Calculated properties

Calculations on monoclinic (P21/c) ZrO2 with Al on 12.5% of the cation sites, Si on 6.25% of the cation sites and compensating vacancies on 3.12% of the O sites (stress-free, one quasi-random Zr26Al4Si2O62 cell) with GGA-PBEsol (remark: not checked against measurements) yield a mean optical permittivity of 4.92.
With LDA, we obtain for monoclinic (P21/c) HfO2 with La on 3.12% of the cation sites, Sc on 3.12% of the cation sites and compensating vacancies on 1.56% of the O sites (stress-free, one quasi-random Hf30LaScO63 cell) (remark: not checked against measurements) a mean optical permittivity of 4.97.
Calculations on P21/c ZrO2 with 3.12% of the cations replaced by Gd and 3.12% by Nb (stress-free, one quasi-random Zr30GdNbO64 cell) with r²SCAN (remark: not checked against measurements) yield a mean optical permittivity of 4.89.
Calculations on polar orthorhombic (Pca21) ZrO2 with Zn on 6.25% of the cation sites and compensating vacancies on 3.12% of the O sites (stress-free, one quasi-random Zr30Zn2O62 cell) with LDA (remark: not checked against measurements) yield a mean optical permittivity of 5.39.
Calculations on yttrium–silicon co-doped tetragonal HfO2 (P42/nmc), on 6.25% and 3.12% of cation sites respectively, with 1.56% of O sites vacant as compensation (stress-free, one quasi-random Hf29Y2SiO63 cell) with r²SCAN (remark: not checked against measurements; the tetragonal cell is distorted, and is tetragonal only on average; the atoms moved further after the cell was relaxed, which leaves some stress) yield a mean optical permittivity of 4.61.
With r²SCAN, we obtain for dysprosium-doped Hf0.5Zr0.5O2, monoclinic P21/c polymorph, 18.8% cation-site substitution, 4.69% of O sites vacant as compensation (stress-free, one quasi-random Hf13Zr13Dy6O61 cell) (remark: not checked against measurements) a mean optical permittivity of 4.50.
With GGA-PBEsol, we obtain for tetragonal (P42/nmc) Hf0.5Zr0.5O2 with Ti on 9.38% of the cation sites (stress-free, one quasi-random Zr15Hf14Ti3O64 cell) (remark: not checked against measurements; the tetragonal cell is distorted, and is tetragonal only on average) a mean optical permittivity of 5.44.
With HSE, we obtain for tetragonal (P42/nmc) ZrO2 with La on 6.25% of the cation sites and compensating vacancies on 1.56% of the O sites (stress-free, one quasi-random Zr30La2O63 cell) (remark: not checked against measurements; the tetragonal cell is distorted, and is tetragonal only on average) a mean optical permittivity of 4.67.
Calculations on P21/c ZrO2 with 3.12% of the cations replaced by Ge and 3.12% by Ti (stress-free, one quasi-random Zr30GeTiO64 cell) with HSE (remark: not checked against measurements) yield a mean optical permittivity of 4.53.
With LDA, we obtain for monoclinic (P21/c) HfO2 (clamped to the polar phase's (101) plane at 0% biaxial strain, in its own lowest orientation) (remark: not checked against measurements; the monoclinic phase is strongly distorted) a mean optical permittivity of 4.95.
With r2SCAN+rVV10, we obtain for Ga-doped tetragonal (P42/nmc) ZrO2 with Ga on 6.25% of cation sites and compensating vacancies on 1.56% of O sites (clamped to the polar phase's (001) plane at -2% biaxial strain, in its own lowest orientation, one quasi-random Zr30Ga2O63 cell) (remark: not checked against measurements) a mean optical permittivity of 5.04.
With LDA, we obtain for vacancy-compensated B-doped Pca2₁ Hf0.5Zr0.5O2, B on 6.25% of cation sites and vacancies on 1.56% of O sites (stress-free, one quasi-random Hf15Zr15B2O63 cell) (remark: not checked against measurements) a mean optical permittivity of 5.14.